Simulation summary

## gas-phase electron-impact dissociative ionization CCl2I2 + e⁻ → I⁺ + CCl2I + 2e⁻
CCSD(T)//ωB97X-D3(BJ) results
thermochemical threshold energy at 0 K: 11.86 eV

## SiClBr2⁻ formation by electron attachment to gas-phase SiCl2Br2 with loss of a neutral chlorine atom
B2GP-PLYP-D3(BJ)//ωB97X-D3(BJ) results
remark: not checked against measurements
thermochemical threshold energy at 0 K: 1.49 eV

## dissociative electron attachment to gas-phase InH2(NH3) producing InH2⁻ and NH3
CCSD(T)//ωB97X-D3(BJ) results
remark: not checked against measurements
thermochemical threshold energy at 0 K: -0.82 eV

## the gas-phase dissociative ionization e⁻ + NsBu2 → CH3CH2CHNCH(CH3)CH2CH3⁺ + CH3 + 2 e⁻, parent molecule: di-sec-butylaminyl radical
r²SCAN-D4//ωB97X-D3(BJ) results
remark: not checked against measurements
thermochemical threshold energy at 0 K: 8.86 eV

## gas-phase dissociative ionization e⁻ + SiF3(NEt2) → SiF3 + NEt2⁺ (rearranged) + 2 e⁻
PBE0-D3(BJ)//ωB97X-D3(BJ) results
remark: not checked against measurements
thermochemical threshold energy at 0 K: 9.46 eV

## the gas-phase dissociative electron attachment e⁻ + SiMe2(OH) → SiMe2 + OH⁻
B2GP-PLYP-D3(BJ)//ωB97X-D3(BJ) results
remark: not checked against measurements
thermochemical threshold energy at 0 K: 2.61 eV

## electron-impact fragmentation of CF3OCHF2 gas into the cation CHF2OCF2⁺ and the atomic anion F⁻, parent molecule: difluoromethyl trifluoromethyl ether
CCSD(T)//ωB97X-D3(BJ) results
remark: not checked against measurements
thermochemical threshold energy at 0 K: 9.92 eV

## gas-phase ion-pair formation e⁻ + Sb(SiMe3)2 → Sb(SiMe3)⁻ + SiMe3⁺ + e⁻
PBE0-D3(BJ)//ωB97X-D3(BJ) results
remark: not checked against measurements
thermochemical threshold energy at 0 K: 7.31 eV

## the gas-phase dissociative ionization e⁻ + WO(NH2)2 → W(NH2)2 + O⁺ + 2 e⁻
r²SCAN-D4//ωB97X-D3(BJ) results
remark: not checked against measurements; a ground state's spin is unsure
thermochemical threshold energy at 0 K: 21.79 eV

## fragmentation of the vapor-phase pyridine complex InBr3(C5H5N) on electron capture into Br⁻ and InBr2(C5H5N), py: pyridine
B2GP-PLYP-D3(BJ)//ωB97X-D3(BJ) results
remark: not checked against measurements
thermochemical threshold energy at 0 K: 0.27 eV

## the gas-phase dissociative ionization e⁻ + MeCHO → CH3CO + H⁺ + 2 e⁻, parent molecule: acetaldehyde
B2GP-PLYP-D3(BJ)//ωB97X-D3(BJ) results
remark: this method's mean absolute error is over its lab check's limit
thermochemical threshold energy at 0 K: 17.25 eV

## electron-impact fragmentation of TiCl3Br gas into the cation TiCl3⁺ and the atomic anion Br⁻
B2GP-PLYP-D3(BJ)//ωB97X-D3(BJ) results
remark: not checked against measurements
thermochemical threshold energy at 0 K: 8.94 eV